Simulation summary

Ca3Pt4Zn4 (space group Immm, no. 71) / r2SCAN / bulk modulus: 96 GPa
La8Pt5Au (space group I-4, no. 82) / r2SCAN / calculated band gap: 0.00 eV
TaV2Ir (space group P4_2/mmc, no. 131) / r2SCAN / resistivity times mean free path along worst axis: 15.2 ×10⁻¹⁶ Ω m²
Sr2YSe3 (space group P-3m1, no. 164) / r²SCAN+rVV10 / formation energy: -2.25 eV/atom
Na3LuBr6 (space group P-31c, no. 163) / r²SCAN+rVV10 / volume: 29.9 Å³/atom
Nd2USe5 (space group Pnma, no. 62) / r²SCAN+rVV10 / net moment without 4f moments: 0.00 μB per formula unit
Rb2Cd(CO3)2 (space group R-3m, no. 166) / r2SCAN / electrons per atom (filled shells, Rb 4p): 6.0 / band centre from the valence band top (filled shells, Rb 4p): -9.24 eV / electrons per atom (filled shells, Cd 4d): 10 / band centre from the valence band top (filled shells, Cd 4d): -6.70 eV / electrons per atom (filled shells, C 2p): 1.4 / band centre from the valence band top (filled shells, C 2p): -5.93 eV
calcium erbium sulfide (space group Pnma, no. 62) / r2SCAN / elastic constant (C44): 21.9 GPa / elastic constant (C55): 37.2 GPa / elastic constant (C66): 45.5 GPa